First-principles data

1. (101) surface of α-cristobalite SiO2 with 4.9 Q³ silanols/nm², band of the symmetric N-C stretch of CH3 bonded to N (mixed with the rock of CH3 bonded to N; one mode per cell) at the reacting site after the step O-H* + Mo(NtBu)2(NMe2)2 → O-Mo(NtBu)2(NMe2)* + HNMe2, 1.6 nm² supercell: PBEsol (remark: not checked against measurements; the product may have lower forms; rough, from few k-points) per-cell infrared absorption intensity summed over x and y in the surface plane 100 km/mol
2. otherwise H-terminated Si(001)-2×1, band of the Ge-H stretch of GeH bonded to Ge and two Si (one mode per cell) at the reacting site after the step SiH4(g) → SiH3* + H* (at the two atoms of one dimer (bare Ge and bare Ge)), 2.4 nm² supercell: r2SCAN+rVV10 (remark: not checked against measurements; this method's intensities are noisy on Si and Ge, and weak ones by twofold or more; the product may have lower forms) surface-normal component of the infrared intensity per cell 23 km/mol